DFT results

densified amorphous SiO₂ network, one HF molecule; rev-vdW-DF2 on r2SCAN+rVV10 geometries (remark: not checked against measurements; the glass is a bond-switching model; in some cells a lower path may be missing); median permeation activation energy E_P (5 cells, maximum along the most favorable pathway through the glass, measured from the free gas) 0.74 eV; activation energy for diffusion, from the most stable site to the top of the easiest path through the glass (median of 5 cells) 1.09 eV